DFT results

tetragonal Ga3LaPt (space group I4mm, No. 107) was studied in hybrid DFT (HSE06), where its formation enthalpy equals -1.0 eV per atom.
orthorhombic Ba2BiSb2 (space group Immm, No. 71) was studied in optB88-vdW, where its formation enthalpy equals -0.9 eV per atom.
tetragonal N4NbZr3 (space group I4/mmm, No. 139) was studied in DFT-PBEsol, where its formation enthalpy equals -1.7 eV per atom.
Ir4Fe (space group R-3m) was studied in PET-OMat-S (machine-learned potential), where its formation enthalpy equals 0.0 eV per atom.
monoclinic As4CaIn2Sr2 (space group C2/m, No. 12) was studied in r2SCAN+D3(BJ), where its formation enthalpy equals -1.0 eV per atom.
Within BLYP, hexagonal AuBaMg (space group P-6m2, No. 187) is found to have a formation enthalpy of -0.7 eV per atom.
rhombohedral CGaHf2 (space group R3m, No. 160) was studied in PET-OMAD-S (machine-learned potential), where its formation enthalpy equals -0.8 eV per atom.
orthorhombic AlGaS3 (space group Cmc2_1, No. 36) was studied in rVV10, where its formation enthalpy equals -1.0 eV per atom.